DFT results

Compound	Symmetry	System	Theory	Remark	Result
LiScPb2O6	R3	-0.8% uniaxial strain along [11-20]	GGA-PBEsol	-	lowest Γ-point phonon frequency excluding acoustic modes (imaginary reported as negative) 118.3 cm-1
BaSr2Zn	P4mm	-	WC	-	electronic DOS in a window of about ±0.2 eV centered on the Fermi energy 1.058 states/eV per atom
InGaAs2	Cm	-	rev-vdW-DF2	doubtful: it includes the strain energy of another functional's geometry	enthalpy of formation -0.21 eV atom⁻¹
MoAu	No. 67	-	BLYP	-	cell volume per atom 18.1 Å³/atom
SrMg5Sb4	P-3m1	-	r²SCAN	without LO-TO splitting	top zone-centre optical mode 257 cm-1
Ga5AlN2P4	No. 156	+1.6% (11-20) biaxial strain	PET-OMat-S+D3(BJ) (machine-learned potential)	-	ΔE vs. the undeformed cell 5.460 meV per atom; average of the two in-plane principal stresses (tension taken as positive) 3.104 GPa
ordered Ge0.625Si0.375	No. 115	-	HSE	-	calculated bandgap 0.94 eV
full-Heusler TaRu2Al	-	-	SOGGA11	-	electronic DOS in a window of about ±0.2 eV centered on the Fermi energy 0.020 states/eV per atom
PtNiGe2	No. 26	-	N12	-	electronic DOS in a window of about ±0.2 eV centered on the Fermi energy 0.295 states/eV per atom
HfCuGaAl	Pmmm	-	N12	-	Poisson's ratio (Voigt–Reuss–Hill average) 0.196; longitudinal wave velocity of the polycrystalline aggregate 4.906 km/s; shear sound speed (polycrystalline) 3.018 km/s; Debye temperature ΘD from the average sound velocity 397.5 K
Ag2HgGeSe3Te	No. 8	-	HSE12	-	cell volume per atom 27.8 Å³/atom
SrRh2As2	No. 139	-	BLYP	-	electronic DOS in a window of about ±0.2 eV centered on the Fermi energy 1.033 states/eV per atom